Computed values

* manganese aluminum boride MAB phase: DFT (PBEsol) lowest optical phonon at the zone centre (negative if imaginary) 220.9 cm⁻¹
* tetragonal WMnSr<sub>2</sub>O<sub>6</sub> (space group I4/m): DFT (PBEsol) (remark: not the ground state) lowest optical phonon at the zone centre (negative if imaginary) 29.15 cm⁻¹
* tetragonal SnCdNa<sub>2</sub>Te<sub>4</sub> (space group I-4), keeping the Na<sub>2</sub>ZnSnTe<sub>4</sub> lattice: r2SCAN meta-GGA lowest optical phonon at the zone centre (negative if imaginary) 22.46 cm⁻¹
* rhombohedral zinc hexafluorotitanate (space group R-3): r2SCAN meta-GGA lowest optical phonon at the zone centre (negative if imaginary) 102.3 cm⁻¹
* orthorhombic lanthanum indate: r2SCAN meta-GGA lowest optical phonon at the zone centre (negative if imaginary) 74.92 cm⁻¹, mean electronic relative permittivity 4.478, long-wavelength refractive index (mean over directions) 2.116
* ZrTi5W2Zn4 (space group I4/mmm): DFT (PBEsol) lowest optical phonon at the zone centre (negative if imaginary) 82.16 cm⁻¹
* Ni2As (space group Fm-3m): DFT (PBEsol) lowest optical phonon at the zone centre (negative if imaginary) 206.0 cm⁻¹
* tetragonal GaAuSe<sub>2</sub> (space group P4<sub>2</sub>/m), +1% biaxial strain parallel to (110): r2SCAN meta-GGA lowest optical phonon at the zone centre (negative if imaginary) 43.48 cm⁻¹